Simulation summary

We ran ωB97X-D3(BJ) on the initial complex formed between Ga(C2H5)3 and CH3OH in the gas phase before protolytic cleavage to Ga(C2H5)2(CH3O) and C2H6 (2S+1 = 1) and found that its Ga-C distance (bond that the reaction breaks) is 1.99 Å, its Ga-C Mayer bond order (bond that the reaction breaks) is 1.01, its H-O distance (bond that the reaction breaks) is 0.97 Å, its H-O Mayer bond order (bond that the reaction breaks) is 0.94, its Ga-O distance (bond that the reaction forms) is 2.21 Å and its Ga-O Mayer bond order (bond that the reaction forms) is 0.27.

When gaseous GaMe2(NMe2) is calculated with PBE0-D3(BJ), the Ga-C distance (centre to ligand) is 1.956 Å, the Ga-N distance (centre to ligand) is 1.824 Å, the intrinsic atomic orbital charge on the central Ga is 0.90 e and the Bader charge on the central Ga is 1.40 e.

When gaseous GaMe(OH)2⁻ (doublet, anion of: dihydroxo(methyl)gallium) is calculated with ωB97X-D3(BJ), the Ga-C distance is 2.021 Å, the shortest Ga-O distance (center to ligand) is 1.876 Å, the longest Ga-O distance (center to ligand) is 1.892 Å, the smallest C-Ga-O angle is 108 degrees, the largest C-Ga-O angle is 113 degrees and the O-Ga-O angle is 104 degrees.

When the gas-phase ligand exchange Ga(CH3)3 + Al(C2H5)3 → Ga(C2H5)(CH3)2 + Al(C2H5)2(CH3) is calculated with ωB97X-D3(BJ), the Ga-C distance (reacting bond in the first reactant) is 1.97 Å, the Ga-C Mayer bond order (reacting bond in the first reactant) is 1.03, the Hirshfeld charge on the Ga in the first reactant is 0.52 e, the Al-C distance (reacting bond in the second reactant) is 1.96 Å, the Al-C Mayer bond order (reacting bond in the second reactant) is 1.03 and the Hirshfeld charge on the Al in the second reactant is 0.57 e.

We ran ωB97X-D3(BJ) on the silylation channel of the gas-phase Ga(C2H5)3 + SiH4 reaction leading to Ga(C2H5)2(SiH3) + C2H6 and found that its Ga-C distance (reacting bond in the first reactant) is 1.98 Å, its Ga-C Mayer bond order (reacting bond in the first reactant) is 1.01, its Hirshfeld charge on the Ga in the first reactant is 0.50 e, its H-Si distance (reacting bond in the second reactant) is 1.48 Å and its H-Si Mayer bond order (reacting bond in the second reactant) is 0.96.

We ran ωB97X-D3(BJ) on gaseous GaMe(OSiH3)⁻ (singlet, anion of: methyl(siloxo)gallium) and found that its Ga-C distance is 2.075 Å, its Ga-O distance is 1.958 Å and its C-Ga-O angle is 93 degrees.

We ran PBE0-D3(BJ) on gaseous GaMe2(NHtBu) and found that its Ga-C distance (centre to ligand) is 1.956 Å, its Ga-N distance (centre to ligand) is 1.821 Å, its intrinsic atomic orbital charge on the central Ga is 0.89 e and its Bader charge on the central Ga is 1.41 e.

When Ga(CH3)3 + Zn(C2H5)2 → Ga(C2H5)(CH3)2 + Zn(C2H5)(CH3) (gas-phase ligand exchange) is calculated with ωB97X-D3(BJ), the Ga-C distance (reacting bond in the first reactant) is 1.97 Å, the Ga-C Mayer bond order (reacting bond in the first reactant) is 1.03, the Hirshfeld charge on the Ga in the first reactant is 0.52 e, the Zn-C distance (reacting bond in the second reactant) is 1.96 Å, the Zn-C Mayer bond order (reacting bond in the second reactant) is 0.97 and the Hirshfeld charge on the Zn in the second reactant is 0.48 e.

We ran ωB97X-D3(BJ) on gaseous GaMe2(OEt) (name: ethoxodimethylgallium) and found that its Ga-C distance (center to ligand) is 1.963 Å, its Ga-O distance is 1.799 Å, its C-Ga-C angle is 130 degrees, its smallest C-Ga-O angle is 114 degrees and its largest C-Ga-O angle is 116 degrees.